[DFT-PBEsol] Ba3CaO4 (Pm-3m, #221) (remark: doubtful: two programs disagree under PBEsol): excess enthalpy over a mechanical mixture of Fm-3m BaO and Fm-3m CaO = 128.8 meV/atom